Calculated properties

With r2SCAN, we obtain for Ag2Au4Ca3 [C2/m] a formation energy of -0.61 eV per atom. Calculations on Co(C4H6N8)(N3)2 [P-1] with r2SCAN+rVV10 yield an electrons per atom (filled shells, H 1s) of 0.6 and a band centre from the valence band top (filled shells, H 1s) of -7.43 eV. With r2SCAN, we obtain for Ti5NbIn4 [P4/mmm] a permittivity at 633 nm (ε1) of 0.67 and a permittivity at 633 nm (ε2) of 22. With r2SCAN, we obtain for Au3Ga2Rb [Pnma] a states at Fermi level with spin-orbit coupling of 0.29 per eV per atom. Calculations on Ge6HoMn6 [P6/mmm] with r2SCAN yield an elastic constant (C11) of 268 GPa, an elastic constant (C12) of 65.1 GPa, an elastic constant (C13) of 57.2 GPa, an elastic constant (C33) of 321 GPa and an elastic constant (C44) of 84.3 GPa. Calculations on HfOZr4 [C2/c] with r2SCAN yield a states at Fermi level with spin-orbit coupling of 0.49 per eV per atom and a cohesive energy with spin-orbit coupling of 6.20 eV/atom. With r2SCAN shifted to the HSE06 gap, we obtain for Au2Gd4O9 [Pbcn] an onset of direct absorption at 1 per μm of 4.02 eV, a calculated onset above band gap of 0.26 eV, an onset of direct absorption at 10 per μm of 4.28 eV, a direct absorption at 589 nm of 0.00 per μm and an efficiency of an ideal solar cell 0.5 μm thick by direct absorption of 0.1 %. Calculations on Mn2S6ScZr [R3] with r2SCAN yield a site moments (Sc) of 0.05 μB and a site moments (Zr) of 0.07 μB. With r2SCAN, we obtain for Ta2Al3 [C2/m] a volume of 16.4 Å³ per atom. Calculations on FeRuSi2Y [I-4m2] with r2SCAN yield a states at the Fermi level of 0.49 per eV per atom. With r2SCAN, we obtain for Ca2MgO6Ru [C2/m] an electrons per atom (filled shells, Ru 4d) of 5.4, a band centre from the Fermi level (filled shells, Ru 4d) of -5.04 eV, an electrons per atom (filled shells, O 2p) of 5.1 and a band centre from the Fermi level (filled shells, O 2p) of -2.81 eV. Calculations on AgZn [Cmcm] with r2SCAN yield a plasma frequency of 8.55 eV, a rms Fermi velocity of 13.4 ×10⁵ m/s, a resistivity times mean free path of 9.33 ×10⁻¹⁶ Ω m², a lowest plasma frequency of 7.79 eV, a highest plasma frequency of 9.12 eV and a resistivity times mean free path along best axis of 8.52 ×10⁻¹⁶ Ω m².